Calculated properties

Within rev-vdW-DF2, an ordered monolayer of the thiol C11H22S (R-SH → RS* + ½ H2, R = undec-10-enyl) on unmodified rhodium (111) (packing density 4.6 molecules/nm², 2 per supercell) (remark: not checked against measurements) is found to have a SAM formation energy per molecule vs the unfunctionalized surface and gas-phase precursor (negative if exothermic) of -2.78 eV, a reaction energy per unit area relative to the uncoated surface and gas-phase molecules (negative = favorable) of -12.8 eV/nm² and a work function of the unfunctionalized surface of 5.46 eV. wz-Zn0.67Mg0.33O with In and compensating vacancies on 4.17% and 2.08% of the cation lattice sites, respectively (0 GPa, Zn29Mg16In2O48 quasirandom supercell, single configuration) was studied in PBEsol (remark: not checked against measurements), where its low-frequency dielectric constant for E ⊥ c, clamped cell equals 8.09 and its ε33^S (static) equals 10.57. Mo(C6H6)2 on H/Mo(321) at an H precoverage of 10.8 atoms/nm² (slab area 1.67 × 10⁻¹⁴ cm² per cell) was studied in r2SCAN+rVV10//rev-vdW-DF2 (remark: the same calculation in rev-vdW-DF2 missed its lab check on clean surfaces; an adsorbate's ring lies on the surface, and has nearly left its metal), where its binding energy to the surface (negative if bound) equals -3.73 eV and its adsorption energy difference from the bare surface (positive if weaker) equals 2.13 eV. Within one-shot HSE06 on r2SCAN+rVV10 orbitals and geometries, a free-standing (100) slab of polar orthorhombic (Pca21) ZrO2 with 6 cation layers (polarization along c, 1×2 in-plane cell, no adsorbates, 1 Hf-for-Zr substitutions per 51 Å² cell, dopants one cation layer below the surface) (remark: the same calculation in r2SCAN+rVV10 missed its lab check; the doped film is only metastable; the doped film is only metastable with the dopants in the middle) is found to have a segregation energy from the film's middle (negative if favorable) of 0.011 eV per Hf.